Simulation summary

According to DFT-LDA, the (110) surface of Ca4ZnAl (P4/mmm) (7.8 Å film) (remark: doubtful) has an average DOS within approximately ±0.2 eV of the Fermi level of 0.871 states/eV per atom.

At the BEEF-vdW level, the (100) surface of CaYIr2Ga (Imm2) (10.1 Å film) shows an average DOS within approximately ±0.2 eV of the Fermi level of 0.482 states/eV per atom.

According to DFT-LDA, cubic Cu<sub>2</sub>P (111) (Fm-3m, no. 225) (12.5-Å-thick slab) has an average DOS within approximately ±0.2 eV of the Fermi level of 0.435 states/eV per atom.

According to optB88-vdW, tetragonal CaIn<sub>2</sub>Ir<sub>4</sub>Sn<sub>4</sub> (001) (I-42m, no. 121) (9.6-Å-thick slab) (remark: doubtful) has an average DOS within approximately ±0.2 eV of the Fermi level of 0.554 states/eV per atom.

At the HSEsol+SOC level, the (010) surface of Zr2NiCu (P21/m) (8.3 Å film) shows an average DOS within approximately ±0.2 eV of the Fermi level of 0.634 states/eV per atom.

At the WC level, hexagonal Ti<sub>5</sub>Co (10-10) (P6<sub>3</sub>/mmc, no. 194) (14.1-Å-thick slab) shows an average DOS within approximately ±0.2 eV of the Fermi level of 1.221 states/eV per atom.

At the r²SCAN level, a (11-20) film of BaPdP (around 8 Å in thickness, indices relative to the ordered structure's axes) shows an average DOS within approximately ±0.2 eV of the Fermi level of 0.723 states/eV per atom.

At the GGA-PBEsol level, tetragonal MoPd<sub>7</sub> (100) (I4/mmm, no. 139) (5.8-Å-thick slab) shows an average DOS within approximately ±0.2 eV of the Fermi level of 1.238 states/eV per atom.

At the HSE level, a (001) film of LaPdIn<sub>2</sub> (thickness t ≈ 11 Å) shows an average DOS within approximately ±0.2 eV of the Fermi level of 0.408 states/eV per atom.

At the GGA-PBEsol level, tetragonal TbScGe (001) (I4/mmm, no. 139) (7.7-Å-thick slab) (remark: doubtful) shows an average DOS within approximately ±0.2 eV of the Fermi level of 3.162 states/eV per atom and an electron spin polarization in an energy window around E<sub>F</sub> of -66.78 %.

According to GGA-PBEsol, the (010) surface of Y2Al (Pnma) (7.6 Å film) has an average DOS within approximately ±0.2 eV of the Fermi level of 1.284 states/eV per atom.

At the GGA-PBEsol level, hexagonal Zr<sub>6</sub>GaBi<sub>2</sub> (10-10) (P-62m, no. 189) (13.3-Å-thick slab) shows an average DOS within approximately ±0.2 eV of the Fermi level of 0.959 states/eV per atom.

At the GGA-PBEsol level, hexagonal Zr<sub>4</sub>C<sub>2</sub>SbS (P-6m2, no. 187) shows an average DOS within approximately ±0.2 eV of the Fermi level of 0.330 states/eV per atom, a G<sub>VRH</sub> of 88.88 GPa, a Young's modulus E in the Hill approximation of 225.3 GPa, a single-crystal elastic constant C11 of 247.7 GPa, a single-crystal elastic constant C12 of 116.0 GPa and a single-crystal elastic constant C13 of 111.2 GPa.

According to r²SCAN, a (100) film of RhPdAs (thickness: approx. 8 Å, indexing: ordered cell, substitution: Ir for outermost Rh) has an average DOS within approximately ±0.2 eV of the Fermi level of 0.528 states/eV per atom.

According to HSE, tetragonal RuCo<sub>2</sub>Cu (100) (I-4m2, no. 119) (7.0-Å-thick slab) has an average DOS within approximately ±0.2 eV of the Fermi level of 0.336 states/eV per atom, an electron spin polarization in an energy window around E<sub>F</sub> of -41.51 % and a largest atomic spin magnetic moment of 2.323 Bohr magnetons.

At the r²SCAN level, the (110) surface of MoNiAu2 (P4mm) (5.8 Å film) shows an average DOS within approximately ±0.2 eV of the Fermi level of 0.933 states/eV per atom.